Simulation summary

PBEsol on HSE06 geometries predicts that an Y–Y defect pair (Y_Zr–Y_Zr) in tetragonal ZrSiO4 (I41/amd, No. 141) (charge -1, spin 1/2, about Cs symmetry, nucleus: Y with 8 O at 2.17 to 2.39 Å, part of the defect, 2.34 Å from the atom with the most spin) (remark: the isotropic part lacks core polarization) has an isotropic HFCC of ⁸⁹Y of 2.41 MHz and a ⁸⁹Y dipolar hyperfine coupling constant T (A∥ = A_iso + 2T) of 0.05 MHz. DD-PBE0 on HSE06 geometries predicts that F on O's site next to Zr on Y's site in cubic Y2O3 (Ia-3) (charge -1, spin 1/2, on the Y site with 6 O at a mean 2.28 Å, about C1 symmetry, nucleus: Y with 6 O at 2.24 to 2.38 Å, 3.71 Å from the atom with the most spin) (remark: hardly checked against measurements for such a metal; the orbital term is left out, and may be large; the isotropic part lacks core polarization) has an isotropic HFCC of ⁸⁹Y of -21.7 MHz and a ⁸⁹Y dipolar hyperfine coupling constant T (A∥ = A_iso + 2T) of -2.97 MHz. PBEsol on HSE06 geometries gives an Y–La defect pair (Y_Al–La_Al) in α-Al2O3 (R-3c, No. 167) (charge -1, spin 1/2, about C1 symmetry, nucleus: Y with 7 O at 2.08 to 3.04 Å, part of the defect and with the most spin) (remark: hardly checked against measurements for such a metal; the orbital term is left out, and may be large; the isotropic part lacks core polarization) an isotropic HFCC of ⁸⁹Y of -88.0 MHz and a ⁸⁹Y dipolar hyperfine coupling constant T (A∥ = A_iso + 2T) of -6.61 MHz.